First-principles data

CuAg2P in P-1, No. 2
functional: the learned potential PET-MAD, at its own relaxed structure and not DFT's
volume in a learned potential, at its own relaxed structure: 16.24 Å³ per atom
formation energy in a learned potential, at its own relaxed structures: 0.002 eV per atom
energy above rivals in a learned potential, at its own relaxed structures: 66 meV per atom